Calculated properties

When As substituting for S in MgS (space group P42/mnm) (1 in 16) is calculated with DD-r2SCANH (remark: doubtful), the calculated largest energy gap near the Fermi level is 2.657 eV. We ran HSE06 on a free-standing 2D crystal of ZrSeTe and found that its calculated largest energy gap near the Fermi level is 0.472 eV and its calculated HOMO-LUMO energy gap ΔE<sub>HL</sub> is 0.472 eV. When rhenium incorporated on the germanium sublattice (Re<sub>Ge</sub>) in Ge<sub>2</sub>N<sub>2</sub>O (space group #36) (12.5% Re substitution) is calculated with HSE06, the calculated largest energy gap near the Fermi level is 2.079 eV, the calculated HOMO-LUMO energy gap ΔE<sub>HL</sub> is 1.752 eV, the net μ<sub>spin</sub> per cell is 1 μ_B and the largest on-site spin moment is 0.458 μ_B. When Bi6S11I (space group C2/m) (close pair) is calculated with HSE06+D3(BJ), the calculated largest energy gap near the Fermi level is 1.962 eV and the calculated HOMO-LUMO energy gap ΔE<sub>HL</sub> is 1.962 eV. When neutral vanadium on the calcium site in calcium vanadium oxide Ca<sub>2</sub>VO<sub>3</sub> (space group #71) (supercell of 36 atoms) is calculated with HSE06, the calculated largest energy gap near the Fermi level is 3.357 eV, the calculated HOMO-LUMO energy gap ΔE<sub>HL</sub> is 3.357 eV, the net μ<sub>spin</sub> per cell is 3 μ_B and the largest on-site spin moment is 2.418 μ_B. We ran HSE03 on Ca2HfThBr12 (space group #25) and found that its calculated largest energy gap near the Fermi level is 1.990 eV and its calculated HOMO-LUMO energy gap ΔE<sub>HL</sub> is 1.990 eV. When selenium incorporated on the bromine sublattice (Se<sub>Br</sub>) (next to 2 K and 2 Sr) in potassium strontium bromide KSrBr<sub>3</sub> (space group #63) (1 in every 18 substituted) is calculated with DD-PBE0 (remark: doubtful), the calculated largest energy gap near the Fermi level is 3.658 eV. We ran PBEsol+D3 on a neutral Mg vacancy in MgHgTe2 (space group P-4m2) (32-atom cell) and found that its calculated largest energy gap near the Fermi level is 0.747 eV and its calculated HOMO-LUMO energy gap ΔE<sub>HL</sub> is 0.000 eV. When Al substituting for In in InGa3P2Sb2 (space group C2) (1 in 4) is calculated with LDA, the calculated largest energy gap near the Fermi level is 0.447 eV and the calculated HOMO-LUMO energy gap ΔE<sub>HL</sub> is 0.447 eV. We ran HSE06 on Ge substituting for In (site 2 of 7) in In7P6As (space group R3m) (1 in 21) and found that its calculated largest energy gap near the Fermi level is 0.444 eV and its calculated HOMO-LUMO energy gap ΔE<sub>HL</sub> is 0.000 eV. We ran PBEsol0 on rhodium incorporated on the tungsten sublattice (Rh<sub>W</sub>) in tetragonal CaWO<sub>4</sub> (25% Rh substitution) (remark: doubtful: this method may have relaxed the cell to another structure than the given one) and found that its calculated largest energy gap near the Fermi level is 2.592 eV, its calculated HOMO-LUMO energy gap ΔE<sub>HL</sub> is 2.592 eV and its largest on-site spin moment is 0.337 μ_B. We ran LDA on tin incorporated on the arsenic sublattice (Sn<sub>As</sub>) (site 1 of 3) in ScAs<sub>3</sub>S<sub>6</sub> (space group #11) (1 in every 12 substituted) (remark: doubtful: the cells may differ in a second way, such as a distortion that only some of them made, so their differences needn't come from the stated change) and found that its calculated largest energy gap near the Fermi level is 0.399 eV. When bromine incorporated on the sulfur sublattice (Br<sub>S</sub>) in MoSTe (space group #62) (1 in every 8 substituted) is calculated with optB86b-vdW, the calculated largest energy gap near the Fermi level is 0.541 eV and the calculated HOMO-LUMO energy gap ΔE<sub>HL</sub> is 0.000 eV. When Al<sub>4</sub>P<sub>3</sub>As (space group #156) is calculated with B3LYP, the calculated largest energy gap near the Fermi level is 2.991 eV and the calculated HOMO-LUMO energy gap ΔE<sub>HL</sub> is 2.991 eV. When a neutral lithium vacancy (Vac<sub>Li</sub>) (site 5 of 5) in beta-Li<sub>3</sub>VF<sub>6</sub> (supercell of 60 atoms) is calculated with HSE06, the calculated largest energy gap near the Fermi level is 2.043 eV, the calculated HOMO-LUMO energy gap ΔE<sub>HL</sub> is 0.071 eV, the net μ<sub>spin</sub> per cell is 11 μ_B and the largest on-site spin moment is 1.637 μ_B. We ran r²SCAN on P substituting for Se in Rb2Cd2OSe2 (space group C2/m) (1 in 8) and found that its calculated largest energy gap near the Fermi level is 1.126 eV and its calculated HOMO-LUMO energy gap ΔE<sub>HL</sub> is 0.275 eV. When tin incorporated on the silicon sublattice (Sn<sub>Si</sub>) (site 1 of 2) in GeSi<sub>2</sub>N<sub>4</sub> (space group #11) (1 in every 8 substituted) is calculated with DD-PBE0, the calculated largest energy gap near the Fermi level is 5.186 eV and the calculated HOMO-LUMO energy gap ΔE<sub>HL</sub> is 5.186 eV. We ran HSE06 on a free-standing 2D crystal of PtTeSe<sub>4</sub> and found that its calculated largest energy gap near the Fermi level is 1.066 eV and its calculated HOMO-LUMO energy gap ΔE<sub>HL</sub> is 1.066 eV. When Pb substituting for Tl (6-fold site) in Tl2MoO4 (space group C2) (1 in 8) is calculated with LDA (remark: doubtful: the moment doesn't fit the electron count, so bands are partly filled on this k-mesh), the calculated largest energy gap near the Fermi level is 2.633 eV and the calculated HOMO-LUMO energy gap ΔE<sub>HL</sub> is 0.000 eV. When the cadmium mercury zinc sulfide Cd<sub>2</sub>Hg<sub>3</sub>Zn<sub>3</sub>S<sub>8</sub> (space group #81) is calculated with HSE06, the calculated largest energy gap near the Fermi level is 1.736 eV and the calculated HOMO-LUMO energy gap ΔE<sub>HL</sub> is 1.736 eV. We ran HSE06+D3(BJ) on HfSn3SSe7 (space group P3m1) and found that its calculated largest energy gap near the Fermi level is 1.190 eV and its calculated HOMO-LUMO energy gap ΔE<sub>HL</sub> is 1.190 eV. When Si15Cl (space group R-3m) (close pair) is calculated with HSE06, the calculated largest energy gap near the Fermi level is 0.545 eV and the calculated HOMO-LUMO energy gap ΔE<sub>HL</sub> is 0.149 eV. When neutral barium on the thallium site (Ba<sub>Tl</sub>) (site 2 of 2) in barium strontium thallium iodide BaSrTl<sub>2</sub>I<sub>6</sub> (space group #146) (supercell of 30 atoms) is calculated with MVS, the calculated largest energy gap near the Fermi level is 2.977 eV and the calculated HOMO-LUMO energy gap ΔE<sub>HL</sub> is 0.932 eV. We ran DD-PBE0 on iridium incorporated on the vanadium sublattice (Ir<sub>V</sub>) in cubic ZrV<sub>2</sub>O<sub>7</sub> (space group #205) (1 in every 8 substituted) (remark: doubtful) and found that its calculated largest energy gap near the Fermi level is 2.913 eV. In the lab, undoped ZrV2O7 (Pa-3) shows an optical gap of 2.05 eV (ceramic, 298 K, UV-vis absorption).